DFT results

Re diffusion along the coincidence interface of Ru(0001) with Ti-terminated TiN(111), matched at 16:13 surface cells, rotated by 13.9°, TiN strained by 0.3% and 0.3%
functional: RPBE
remark: the same calculation in r2SCAN missed its lab check; an idealized interface
Em(Re_Ru–V_Ru) along [2-1-10]: 2.68 eV
Em(Re_Ru–V_Ru) along [01-10]: 2.68 eV